Simulation summary

With r2SCAN+rVV10, we obtain for the reaction Ru(CO)3(tmm·H)* + H2 → Ru(CO)2(tmm·H)(H2)* + CO on amorphous MoO3 with 4.1 OH per nm² (a model of molybdenum's native oxide), carrying the product of O-H* + Ru(tmm)(CO)3 → O-Ru(CO)3(tmm·H)* (1.46 nm² cell) (remark: one patch of a glass that a learned potential made) a dTS(Ru–H) of the bond formed in the reaction of 2.71 Å, a dTS(Ru–C) of the bond cleaved in the reaction of 3.46 Å, a lower bound on the imaginary frequency of the transition state of 97 cm⁻¹ and a zero-point energy difference between the transition state and the separated reactants of 0.01 eV.

Calculations on the reaction Ru(PhEt)* + H2 → Ru(H2)* + PhEt on amorphous WO3 with 4.1 OH per nm² (a model of tungsten's native oxide), carrying the product of Ru(PhEt)(Et-chd) → Ru(PhEt)* + Et-chd (1.46 nm² cell) with r2SCAN+rVV10 (remark: one patch of a glass that a learned potential made; the precursor's own reaction is doubtful; the saddle covers only an earlier part of the step) yield a dTS(Ru–H) of the bond formed in the reaction of 2.23 Å, a Ru-C interatomic distance at the TS geometry (min. of 6 bonds broken in the reaction) of 2.16 Å, a longest ruthenium–carbon distance in the transition state among the 6 such bonds broken in the reaction of 2.21 Å and a lower bound on the imaginary frequency of the transition state of 86 cm⁻¹.